| compound | space group | case | method | result |
|---|---|---|---|---|
| vanadium chromium germanide (V3Cr3Ge2) | #25 | - | MACE-MPA-0 (machine-learned potential) | mean atomic volume 13 A^3/atom |
| C4 N5 Se3 | #2 | - | rVV10 | ΔHf 0.4 eV/atom |
| Ge6 S1 Se3 Te2 | #156 | - | DFT-HSE06 | cell length a 3.988 angstrom; length of lattice vector c 21.02 angstrom; calculated density 5.507 g/cm3; mean nearest-neighbour distance 2.678 angstrom; distance from germanium to the closest atom in its first coordination shell 2.577 angstrom |
| intermetallic BaIrPb | #129 | at p = 8 GPa | DFT-PBEsol | optical reflectivity at a wavelength of 589 nm 48.86 %; optical constant n at 589 nm 3.009; absorption index k at 589 nm 2.732; optical constant n at 193 nm 1.743 |
| C6 Nb3 Si2 W1 | #156 | - | MACE-MPA-0 (machine-learned potential) | mean atomic volume 13 A^3/atom |
| InAsS3Se | P1 | on the lattice of InPS3Se | mTASK | calculated E_gap 2.7 eV |
| intermetallic NbCu3Al | #63 | uniaxial strain ∥ [001]: -0.75% | PET-OMAD-S (machine-learned potential) | mean atomic volume 13 A^3/atom |
| intermetallic Ca4ZnCu5Al2 | #38 | - | DFT-HSE06 | calculated E_gap 0.0 eV |